Relaxed structures from a DFT study of Zn on W's site at the 1/2⟨111⟩ 71° mixed dislocation in W (Im-3m)

They can include metastable forms and reference structures, such as a clean host or a free molecule. Learned potentials proposed many of the starting structures, and made any amorphous part.

The defect in the dipole's cell (W608Zn), relaxed in PBEsol with the first 414 atoms held:
609
Lattice="37.532 0 -0.4553 1.2473 31.2353 0.4388 0 0 8.1959" pbc="T T T"
W 36.922 8.81 -0.157
W 33.022 10.916 -0.154
W 36.726 13.341 -0.213
W 25.342 1.913 -0.13
W 33.29 2.059 -0.055
W 29.279 4.149 -0.1
W 21.42 4.219 -0.142
W 37.208 4.397 -0.07
W 25.363 6.362 -0.116
W 33.159 6.452 -0.11
W 17.566 6.561 -0.118
W 29.231 8.595 -0.12
W 21.526 8.669 -0.101
W 25.385 10.83 -0.106
W 17.797 11.057 -0.054
W 37.399 0.061 0.01
W 13.908 8.953 -0.039
W 6.756 9.249 0.12
W 10.371 11.446 0.058
W 6.653 13.708 0.131
W 2.994 11.273 0.212
W 3.523 6.744 0.343
W 3.838 2.419 0.469
W 7.911 0.322 0.568
W 7.907 4.784 0.565
W 15.943 0.062 0.672
W 20.04 2.066 0.737
W 11.978 2.424 0.666
W 35.546 11.012 0.735
W 27.98 1.911 0.811
W 24.043 4.155 0.781
W 31.907 4.207 0.823
W 16.131 4.413 0.751
W 27.957 6.356 0.797
W 20.171 6.474 0.792
W 35.771 6.537 0.798
W 12.288 6.76 0.789
W 24.091 8.611 0.802
W 31.803 8.641 0.783
W 16.423 8.842 0.838
W 27.934 10.818 0.79
W 20.313 10.959 0.836
W 35.968 2.169 0.872
W 12.826 11.303 0.92
W 16.62 13.393 0.892
W 9.076 9.259 1.008
W 9.16 13.718 0.997
W 12.926 15.843 0.955
W 9.161 18.182 1.005
W 5.337 20.39 1.029
W 12.977 20.359 0.983
W 1.452 22.523 1.033
W 9.16 22.655 1.008
W 13.052 24.835 1.013
W 5.264 24.85 1.003
W 1.271 26.945 0.972
W 9.16 27.111 1.008
W 5.193 29.272 0.968
W 13.122 29.267 1.047
W 5.451 11.428 1.072
W 1.678 13.475 1.123
W 5.385 15.907 1.051
W 1.591 18.018 1.079
W 1.912 8.925 1.174
W 2.36 4.516 1.311
W 6.277 6.861 1.318
W 33.258 31.059 1.315
W 2.561 0.18 1.399
W 6.558 2.53 1.437
W 37.383 29.07 1.386
W 10.575 0.283 1.526
W 37.806 20.226 1.523
W 37.581 24.701 1.46
W 14.682 2.297 1.61
W 10.719 4.663 1.593
W 34.229 13.221 1.635
W 37.92 15.684 1.569
W 22.698 1.971 1.667
W 30.627 1.967 1.747
W 26.66 4.128 1.707
W 18.784 4.309 1.671
W 34.549 4.293 1.742
W 22.768 6.404 1.702
W 30.556 6.389 1.712
W 14.949 6.658 1.708
W 26.66 8.584 1.707
W 18.968 8.748 1.732
W 34.368 8.715 1.682
W 30.483 10.849 1.685
W 22.843 10.88 1.731
W 11.452 9.096 1.848
W 15.3 11.17 1.795
W 19.111 13.28 1.779
W 15.421 15.735 1.838
W 7.911 11.514 1.931
W 11.654 13.638 1.864
W 7.902 15.95 1.929
W 11.69 18.141 1.892
W 15.507 20.279 1.878
W 7.886 20.421 1.924
W 4.017 22.598 1.932
W 11.729 22.629 1.912
W 15.649 24.765 1.923
W 7.863 24.883 1.917
W 3.912 27.032 1.891
W 11.777 27.084 1.933
W 7.839 29.327 1.903
W 4.376 9.074 2.019
W 4.16 13.613 1.998
W 4.102 18.114 1.963
W 15.78 29.173 1.978
W 19.877 31.177 2.043
W 0.517 11.131 2.072
W 0.861 6.637 2.158
W 35.952 31.177 2.249
W 5.245 0.282 2.342
W 1.129 2.289 2.257
W 5.096 4.655 2.27
W 9.261 2.533 2.429
W 13.256 0.18 2.469
W 17.369 2.176 2.541
W 9.531 6.867 2.54
W 36.726 13.341 2.519
W 25.342 1.913 2.602
W 29.279 4.149 2.632
W 21.42 4.219 2.59
W 13.451 4.529 2.555
W 25.363 6.362 2.616
W 33.159 6.452 2.622
W 17.566 6.561 2.614
W 29.231 8.595 2.612
W 21.526 8.669 2.631
W 36.922 8.81 2.575
W 25.385 10.83 2.626
W 33.022 10.916 2.578
W 37.399 0.061 2.742
W 33.29 2.059 2.677
W 37.208 4.397 2.662
W 13.908 8.953 2.693
W 17.797 11.057 2.678
W 14.137 13.515 2.74
W 10.371 11.446 2.79
W 10.42 15.925 2.807
W 14.206 18.062 2.78
W 6.628 18.173 2.849
W 10.435 20.409 2.82
W 6.588 22.644 2.835
W 14.294 22.57 2.815
W 2.66 24.786 2.824
W 10.456 24.877 2.831
W 6.541 27.09 2.815
W 2.529 29.18 2.769
W 10.478 29.326 2.844
W 6.756 9.249 2.852
W 2.994 11.273 2.944
W 6.653 13.708 2.863
W 2.88 15.809 2.904
W 2.798 20.323 2.869
W 14.401 27.02 2.856
W 3.523 6.744 3.075
W 3.838 2.419 3.201
W 7.911 0.322 3.3
W 7.907 4.784 3.297
W 15.943 0.062 3.404
W 11.978 2.424 3.398
W 27.98 1.911 3.543
W 20.04 2.066 3.469
W 24.043 4.155 3.513
W 16.131 4.413 3.483
W 27.957 6.356 3.529
W 20.171 6.474 3.524
W 35.771 6.537 3.53
W 12.288 6.76 3.521
W 24.091 8.611 3.534
W 31.803 8.641 3.515
W 27.934 10.818 3.522
W 35.546 11.012 3.467
W 35.968 2.169 3.604
W 31.907 4.207 3.555
W 16.423 8.842 3.57
W 20.313 10.959 3.568
W 16.62 13.393 3.624
W 9.076 9.259 3.741
W 12.826 11.303 3.652
W 9.16 13.718 3.729
W 12.926 15.843 3.687
W 9.161 18.182 3.737
W 12.977 20.359 3.715
W 9.16 22.655 3.74
W 13.052 24.835 3.745
W 5.264 24.85 3.735
W 1.271 26.945 3.704
W 9.16 27.111 3.74
W 5.193 29.272 3.7
W 5.451 11.428 3.804
W 5.385 15.907 3.783
W 1.591 18.018 3.811
W 5.337 20.39 3.761
W 1.452 22.523 3.765
W 13.122 29.267 3.779
W 1.912 8.925 3.906
W 1.678 13.475 3.855
W 2.36 4.516 4.043
W 6.277 6.861 4.05
W 33.258 31.059 4.047
W 2.561 0.18 4.131
W 37.383 29.07 4.118
W 6.558 2.53 4.169
W 37.581 24.701 4.192
W 10.576 0.283 4.258
W 14.682 2.297 4.342
W 10.719 4.663 4.325
W 37.92 15.684 4.301
W 37.806 20.226 4.255
W 22.698 1.971 4.399
W 26.66 4.128 4.439
W 18.784 4.309 4.403
W 22.768 6.404 4.434
W 30.556 6.389 4.444
W 14.949 6.658 4.44
W 26.66 8.584 4.439
W 34.368 8.715 4.414
W 30.483 10.849 4.417
W 34.229 13.221 4.367
W 30.627 1.967 4.479
W 34.549 4.293 4.474
W 18.968 8.748 4.464
W 22.843 10.88 4.463
W 15.3 11.17 4.526
W 19.111 13.28 4.511
W 11.452 9.096 4.58
W 11.655 13.638 4.596
W 15.421 15.735 4.57
W 11.69 18.141 4.624
W 15.507 20.279 4.61
W 11.729 22.629 4.644
W 7.863 24.883 4.649
W 3.912 27.032 4.623
W 7.839 29.327 4.635
W 7.911 11.514 4.663
W 4.16 13.613 4.73
W 7.902 15.95 4.661
W 4.102 18.114 4.695
W 7.886 20.421 4.656
W 4.017 22.598 4.664
W 15.649 24.765 4.655
W 11.777 27.084 4.665
W 15.78 29.173 4.71
W 4.376 9.074 4.751
W 0.517 11.131 4.804
W 19.877 31.177 4.775
W 0.861 6.637 4.89
W 1.129 2.289 4.989
W 5.096 4.655 5.002
W 35.952 31.177 4.981
W 5.245 0.282 5.074
W 13.256 0.18 5.201
W 9.261 2.533 5.161
W 25.342 1.913 5.334
W 17.369 2.176 5.273
W 21.42 4.219 5.322
W 13.451 4.529 5.287
W 25.363 6.362 5.348
W 17.566 6.561 5.346
W 9.53 6.866 5.272
W 29.231 8.595 5.344
W 36.922 8.81 5.307
W 33.022 10.916 5.31
W 36.726 13.341 5.251
W 33.29 2.059 5.409
W 29.279 4.149 5.364
W 37.207 4.397 5.394
W 33.159 6.452 5.354
W 21.526 8.669 5.363
W 13.908 8.953 5.425
W 25.385 10.83 5.358
W 17.797 11.057 5.41
W 37.399 0.061 5.474
W 10.371 11.446 5.522
W 14.137 13.515 5.472
W 10.42 15.925 5.539
W 14.206 18.062 5.511
W 14.294 22.57 5.547
W 6.541 27.09 5.547
W 2.529 29.18 5.501
W 6.756 9.249 5.584
W 6.653 13.708 5.595
W 2.88 15.809 5.636
W 6.628 18.173 5.581
W 2.798 20.323 5.601
W 10.435 20.409 5.552
W 6.588 22.644 5.567
W 2.66 24.786 5.556
W 10.456 24.877 5.563
W 14.401 27.02 5.588
W 10.478 29.326 5.576
W 2.994 11.273 5.676
W 3.523 6.744 5.807
W 3.838 2.419 5.933
W 7.911 0.322 6.032
W 7.907 4.784 6.029
W 15.943 0.062 6.136
W 11.978 2.424 6.13
W 20.04 2.066 6.201
W 24.043 4.155 6.245
W 16.131 4.413 6.215
W 31.803 8.641 6.246
W 35.546 11.012 6.199
W 27.98 1.911 6.275
W 35.968 2.169 6.336
W 31.907 4.207 6.287
W 27.957 6.356 6.261
W 20.171 6.474 6.256
W 35.771 6.537 6.262
W 12.288 6.76 6.253
W 24.091 8.611 6.266
W 16.423 8.842 6.302
W 27.934 10.818 6.254
W 20.313 10.959 6.3
W 12.826 11.303 6.384
W 16.62 13.393 6.356
W 12.926 15.843 6.419
W 12.977 20.359 6.447
W 1.271 26.945 6.436
W 5.193 29.272 6.432
W 9.076 9.26 6.472
W 5.451 11.428 6.536
W 9.16 13.718 6.46
W 5.385 15.907 6.515
W 1.591 18.018 6.543
W 9.161 18.182 6.469
W 5.337 20.39 6.493
W 1.452 22.523 6.497
W 9.16 22.655 6.472
W 13.052 24.835 6.477
W 5.264 24.85 6.467
W 9.16 27.111 6.472
W 13.122 29.267 6.511
W 1.912 8.925 6.638
W 1.678 13.475 6.587
W 2.36 4.516 6.775
W 6.277 6.861 6.782
W 33.258 31.059 6.779
W 2.561 0.18 6.863
W 6.558 2.53 6.901
W 37.581 24.701 6.924
W 37.383 29.07 6.85
W 10.575 0.283 6.99
W 37.92 15.684 7.033
W 37.806 20.226 6.987
W 22.698 1.971 7.132
W 14.682 2.297 7.074
W 18.784 4.309 7.135
W 10.719 4.663 7.057
W 34.368 8.715 7.146
W 30.483 10.849 7.149
W 34.229 13.221 7.099
W 30.627 1.967 7.211
W 26.66 4.128 7.171
W 34.549 4.293 7.206
W 22.768 6.404 7.166
W 30.556 6.389 7.176
W 14.949 6.658 7.172
W 26.66 8.584 7.171
W 18.968 8.748 7.196
W 22.843 10.88 7.195
W 19.111 13.28 7.243
W 11.452 9.096 7.312
W 15.3 11.17 7.259
W 11.654 13.638 7.328
W 15.421 15.735 7.302
W 15.507 20.279 7.342
W 7.911 11.514 7.395
W 7.902 15.95 7.393
W 4.102 18.114 7.427
W 11.69 18.141 7.356
W 7.886 20.421 7.388
W 4.017 22.598 7.396
W 11.729 22.629 7.376
W 15.649 24.765 7.387
W 7.863 24.883 7.381
W 3.912 27.032 7.355
W 11.777 27.084 7.397
W 15.78 29.173 7.442
W 7.839 29.327 7.367
W 4.376 9.074 7.483
W 0.517 11.131 7.536
W 4.16 13.613 7.462
W 19.877 31.177 7.507
W 0.861 6.637 7.622
W 1.129 2.289 7.721
W 5.096 4.655 7.734
W 35.952 31.177 7.713
W 5.245 0.282 7.806
W 13.256 0.18 7.933
W 9.261 2.532 7.893
W 17.369 2.176 8.005
W 13.451 4.529 8.019
W 9.531 6.866 8.004
W 14.137 13.515 8.204
W 14.206 18.062 8.244
W 2.529 29.18 8.234
W 10.42 15.925 8.271
W 6.628 18.173 8.313
W 2.798 20.323 8.333
W 10.435 20.409 8.284
W 6.588 22.644 8.299
W 14.294 22.57 8.279
W 2.66 24.786 8.288
W 10.456 24.877 8.295
W 14.401 27.02 8.32
W 6.541 27.09 8.279
W 10.478 29.326 8.308
W 2.88 15.809 8.368
W 29.192 13.068 -0.136
W 21.614 13.177 -0.067
W 26.377 24.34 0.217
W 22.386 26.697 0.159
W 22.568 31.054 0.246
W 26.563 28.699 0.291
W 30.575 30.958 0.373
W 30.727 26.587 0.452
W 34.692 28.95 0.457
W 35.298 20.111 0.642
W 34.958 24.602 0.556
W 31.717 13.128 0.75
W 35.431 15.556 0.688
W 31.655 17.636 0.716
W 31.412 22.177 0.687
W 24.13 13.097 0.821
W 27.919 15.291 0.784
W 24.167 17.599 0.844
W 27.891 19.742 0.768
W 24.386 22.123 0.827
W 20.399 15.503 0.875
W 16.709 17.96 0.934
W 20.522 20.069 0.916
W 16.854 22.492 0.981
W 20.886 24.577 1.003
W 17.04 26.929 1.043
W 25.118 26.559 1.126
W 21.146 28.937 1.106
W 25.246 30.954 1.191
W 29.264 28.71 1.283
W 29.519 24.38 1.404
W 33.46 26.723 1.405
W 33.894 22.318 1.54
W 34.137 17.769 1.591
W 30.356 19.824 1.639
W 26.659 13.059 1.709
W 30.434 15.337 1.662
W 26.663 17.523 1.715
W 26.737 21.993 1.662
W 22.893 15.394 1.758
W 19.202 17.846 1.82
W 22.991 19.93 1.788
W 19.4 22.396 1.872
W 23.55 24.47 1.927
W 19.698 26.822 1.963
W 23.853 28.802 2.053
W 27.909 30.916 2.148
W 27.918 26.46 2.159
W 31.982 28.822 2.247
W 36.144 26.841 2.33
W 36.425 22.428 2.414
W 32.293 24.493 2.374
W 32.939 15.434 2.54
W 36.624 17.899 2.472
W 32.814 19.977 2.5
W 29.192 13.067 2.596
W 25.398 15.315 2.635
W 29.161 17.543 2.578
W 25.445 19.79 2.649
W 29.037 21.986 2.606
W 21.614 13.177 2.665
W 17.91 15.62 2.723
W 21.686 17.721 2.701
W 21.923 22.282 2.741
W 18.024 20.182 2.766
W 18.26 24.678 2.83
W 26.328 24.376 2.941
W 22.385 26.699 2.893
W 18.456 29.06 2.905
W 26.563 28.704 3.023
W 22.568 31.054 2.977
W 30.575 30.958 3.105
W 30.723 26.581 3.181
W 34.692 28.95 3.189
W 34.957 24.602 3.288
W 35.431 15.556 3.421
W 31.653 17.635 3.448
W 35.298 20.11 3.374
W 31.416 22.174 3.43
W 31.717 13.128 3.482
W 27.92 15.292 3.517
W 27.901 19.73 3.513
W 24.131 13.098 3.554
W 20.398 15.504 3.608
W 24.169 17.605 3.58
W 20.522 20.07 3.649
W 24.367 22.128 3.571
W 16.71 17.96 3.666
W 16.856 22.491 3.714
W 20.883 24.577 3.737
W 17.04 26.929 3.775
W 21.146 28.937 3.838
W 25.126 26.557 3.87
W 25.247 30.954 3.922
W 29.263 28.708 4.014
W 29.539 24.379 4.139
W 33.461 26.723 4.136
W 34.136 17.769 4.322
W 33.898 22.315 4.269
W 26.659 13.059 4.44
W 30.435 15.336 4.393
W 26.658 17.52 4.445
W 30.356 19.823 4.376
W 26.719 21.969 4.425
W 22.894 15.394 4.489
W 22.992 19.929 4.518
W 19.202 17.847 4.552
W 19.401 22.396 4.603
W 23.553 24.471 4.658
W 19.697 26.823 4.695
W 23.851 28.806 4.785
W 27.924 26.453 4.896
W 27.91 30.915 4.881
W 31.982 28.822 4.978
W 36.426 22.429 5.148
W 32.298 24.496 5.105
W 36.145 26.841 5.062
W 36.624 17.899 5.204
W 32.813 19.975 5.233
W 29.192 13.067 5.328
W 32.938 15.435 5.273
W 29.161 17.537 5.313
W 21.614 13.178 5.398
W 25.4 15.314 5.368
W 21.684 17.722 5.434
W 25.452 19.802 5.4
W 29.012 22.003 5.361
W 17.91 15.62 5.455
W 18.023 20.183 5.498
W 21.922 22.283 5.48
W 18.259 24.678 5.562
W 22.388 26.698 5.627
W 18.455 29.061 5.638
W 26.355 24.31 5.68
W 22.567 31.055 5.711
W 26.564 28.701 5.756
W 30.575 30.958 5.837
W 30.734 26.591 5.91
W 34.692 28.95 5.921
W 34.958 24.601 6.02
W 35.297 20.11 6.106
W 31.718 13.127 6.215
W 27.919 15.291 6.248
W 35.43 15.556 6.152
W 31.653 17.638 6.181
W 27.902 19.726 6.247
W 31.419 22.176 6.154
W 24.131 13.098 6.286
W 20.399 15.504 6.339
W 24.164 17.596 6.306
W 24.376 22.14 6.308
W 16.709 17.96 6.398
W 20.523 20.07 6.38
W 16.854 22.491 6.446
W 20.883 24.577 6.468
W 17.039 26.929 6.507
W 25.13 26.548 6.595
W 21.145 28.937 6.569
W 29.264 28.709 6.747
W 25.247 30.953 6.654
W 29.579 24.389 6.868
W 33.462 26.725 6.868
W 33.894 22.317 7.003
W 30.434 15.338 7.124
W 34.137 17.769 7.055
W 30.353 19.83 7.11
Zn 26.724 21.978 7.121
W 26.659 13.058 7.172
W 22.894 15.395 7.223
W 26.659 17.518 7.179
W 22.993 19.932 7.249
W 19.201 17.847 7.283
W 19.402 22.397 7.335
W 23.562 24.463 7.389
W 19.698 26.823 7.427
W 23.851 28.805 7.516
W 27.93 26.453 7.621
W 27.909 30.916 7.613
W 31.983 28.822 7.711
W 32.3 24.496 7.841
W 36.144 26.841 7.794
W 36.624 17.899 7.936
W 36.426 22.428 7.879
W 32.938 15.435 8.004
W 29.165 17.536 8.046
W 32.813 19.976 7.965
W 25.4 15.315 8.101
W 25.441 19.787 8.116
W 29.02 22.022 8.065
W 17.91 15.62 8.187
W 21.685 17.724 8.165
W 18.024 20.183 8.23
W 21.916 22.282 8.211
W 18.259 24.678 8.294
W 18.455 29.061 8.37
